Computed values

Si on C's site near the interface of nitrided SiO2 on the polar faces of 4H-SiC (0.4 Å into the 4H-SiC from interface 2, the C face, (000-1), of 4H-SiC against nitrided SiO2, at a site bonded to 1 O + 3 Si) was studied in DFT-HSE06 (remark: one site in one model; one charge is only metastable; includes a wider rearrangement of the stack; not converged with the cell's size; this method missed its lab check), where its transition level above valence band of 4H-SiC (+2/+1) equals -0.18 eV, its transition level below conduction band of 4H-SiC (+2/+1) equals 3.31 eV, its transition level above valence band of amorphous SiO2 (+2/+1) equals 2.09 eV and its transition level below conduction band of amorphous SiO2 (+2/+1) equals 5.38 eV.